DFT results

Task: estimate the TASK on r²SCAN geometries result for orthorhombic Pmc2₁ MgZnO2 with Ge at 1.3×10²¹ cm⁻³ on 6.25% of Mg sites (non-SOC calculation, ordered alloy host at its undoped r2SCAN lattice constants, periodic neutral impurity array) (remark: not checked against measurements; the valence band edge is ill-defined).
Answer: calculated mean energy of the second-lowest impurity band in the gap relative to the VBM 1.58 eV, calculated bottom of the second-lowest impurity band in the gap above the valence band edge 1.48 eV, calculated E_top(second-lowest impurity band, in gap) − E_VBM 1.60 eV, fraction of states filled in the second-lowest impurity band in the band gap 100 %, fraction of the second-lowest impurity band in the gap localized on Ge 31 % and germanium-neighbour weight of the 2nd-lowest impurity band in the gap 55 %

Q: What does r²SCAN on r²SCAN+rVV10 geometries give for 2H-WSe2:Ru (P63/mmc, [Ru] = 6.7×10²⁰ cm⁻³, 4.17% of W sites) (bulk layered material, dopants in the neutral charge state, periodically repeated, pristine-host r2SCAN+rVV10 cell, C2v (mm2) point symmetry at the dopant site, without SOC) (remark: not checked against measurements; another form is close in energy, and other methods may prefer it)?
A: The calculated mean energy of the second-lowest impurity band in the gap relative to the VBM is 1.12 eV, the calculated bottom of the second-lowest impurity band in the gap above the valence band edge is 0.97 eV, the calculated E_top(second-lowest impurity band, in gap) − E_VBM is 1.20 eV, the fraction of states filled in the second-lowest impurity band in the band gap is 0.0 %, the fraction of the second-lowest impurity band in the gap localized on Ru is 25 % and the ruthenium-neighbour weight of the 2nd-lowest impurity band in the gap is 13 %.